- orthorhombic potassium fluoroberyllate (Pnma): r²SCAN total magnetic moment per atom 0.0 μ_B/atom
- trigonal V2CSe2 (P-3m1): r²SCAN (remark: the magnetic order is undecided) total magnetic moment per atom 0.0 μ_B/atom
- orthorhombic erbium rhodium boride (Ccce): r²SCAN (remark: 4f moments left out) total magnetic moment per atom 0.0 μ_B/atom; vs measured: ErRh4B4 (P42/nmc): saturation moment per atom = 0.944 μB (saturation moment, printed per Er)
- tetragonal Be2BPN4 (I-42m): r²SCAN total magnetic moment per atom 0.0 μ_B/atom
- Mn3Al2Bi (P4/nmm): r²SCAN total magnetic moment per atom 0.0 μ_B/atom
- monoclinic La2CoHfO6 (C2/m): r²SCAN+U total magnetic moment per atom 0.0 μ_B/atom
- trigonal LuBiAsCl3 (P-3): r²SCAN+rVV10 total magnetic moment per atom 0.0 μ_B/atom
- orthorhombic CuAu2TaTe4 (Pma2): r²SCAN+rVV10 total magnetic moment per atom 0.0 μ_B/atom
- tetragonal CoNi2Rh2IrPt4 (P4mm): PBEsol (remark: the magnetic order is undecided) total magnetic moment per atom 0.0 μ_B/atom
- rhombohedral Ag6PtF12 (R-3): r²SCAN total magnetic moment per atom 0.1 μ_B/atom
- triclinic Ti8Sb6Se9S16 (P1): r²SCAN+rVV10 total magnetic moment per atom 0.0 μ_B/atom
- trigonal AgScTi2Te6 (P-31m): r²SCAN total magnetic moment per atom 0.0 μ_B/atom
- TlIn(BO3)2 (R-3): r²SCAN total magnetic moment per atom 0.0 μ_B/atom
- CuGeSbTe (R-3m): r²SCAN+rVV10 total magnetic moment per atom 0.0 μ_B/atom
- orthorhombic CoVO4 (Cmcm): r²SCANh total magnetic moment per atom 0.0 μ_B/atom
- tetragonal Sc3AsTe (P4/nmm): r²SCAN (remark: the magnetic order is undecided) total magnetic moment per atom 0.1 μ_B/atom
- triclinic Ca16Si3Sb2Te7 (P1): r²SCAN total magnetic moment per atom 0.0 μ_B/atom
- orthorhombic Rb2SiSb2 (Ibam): r²SCAN+rVV10 total magnetic moment per atom 0.0 μ_B/atom
- hexagonal Zr2PbB2 (P-6m2): PBEsol total magnetic moment per atom 0.0 μ_B/atom
- orthorhombic Ca3Cu12PdO16 (Fmm2): HSE06 total magnetic moment per atom 0.0 μ_B/atom
- rhombohedral Ba4Sr5Mn8TiO27 (R3m): r²SCAN total magnetic moment per atom 0.0 μ_B/atom
- tetragonal Ac5OsS4 (I4/m): r²SCAN total magnetic moment per atom 0.2 μ_B/atom
- monoclinic LiCaYMoO6 (Pc): r²SCAN total magnetic moment per atom 0.0 μ_B/atom
- orthorhombic K2BaCuGaSi3 (Pmn2_1): r²SCANh total magnetic moment per atom 0.0 μ_B/atom
- triclinic Y8AgIn7O24 (P-1): r²SCANh total magnetic moment per atom 0.0 μ_B/atom
- monoclinic Pt3In5 (C2/m): r²SCAN total magnetic moment per atom 0.0 μ_B/atom
- tetragonal KMgP (P4/nmm): r²SCAN total magnetic moment per atom 0.0 μ_B/atom
- tetragonal Co2Pt5Cu (I4/mmm): r²SCAN total magnetic moment per atom 0.7 μ_B/atom
- trigonal Ti2Os3Si (P-3m1): r²SCAN total magnetic moment per atom 0.0 μ_B/atom
- monoclinic CrNi2 (C2/m): r²SCAN total magnetic moment per atom 0.2 μ_B/atom
- orthorhombic Rb2Ag2Cu2TiWS8 (Pma2): r²SCAN (remark: the magnetic order is undecided) total magnetic moment per atom 0.0 μ_B/atom
- Sm(HCO2)3 (R3m): r²SCAN+rVV10 (remark: 4f moments left out) total magnetic moment per atom 0.0 μ_B/atom